Computed values

Compound & Case & Method & Remark & Calculated ΔE$_{g}$ on doping (host-like band edges) [eV] \\
\hline
GaSb:Se (F-43m, N_Se = 5.5×10²⁰ cm⁻³, 3.12% of Sb sites) & neutral dopants in a periodic supercell, lattice constants fixed at the undoped r2SCAN+rVV10 values, without SOC & TASK on r2SCAN geometries & the same calculation in HSE06 missed its lab check & -0.063 \\
GaAs:Ti (F-43m, N_Ti = 6.9×10²⁰ cm⁻³, 3.12% of Ga sites) & neutral impurities periodically arranged on sites of -42m symmetry, undoped crystal's r2SCAN cell dimensions, no spin-orbit interaction & LAK on r2SCAN geometries & not checked against measurements; another form is close in energy, and other methods may prefer it; other states lie between the host-like edges & 0.141 \\
InAlP$_{2}$ (P-4m2) doped with carbon to 6.8×10²⁰ cm⁻³ (6.25% of the indium sites) & ordered-alloy crystal, periodically repeated neutral dopant, fixed undoped r2SCAN cell, mirror-only (m) site, no spin–orbit coupling & LAK on r2SCAN geometries & not checked against measurements; another form is close in energy, and other methods may prefer it; other states lie between the host-like edges & 0.017 \\
AlP:Ge (F-43m, N_Ge = 7.6×10²⁰ cm⁻³, 3.12% of Al sites) & periodically repeated neutral dopants, lattice constants fixed at the undoped r2SCAN values, no SOC & r2SCAN & the same calculation in HSE06 missed its lab check; its carriers are neither clearly free nor bound & -0.008 \\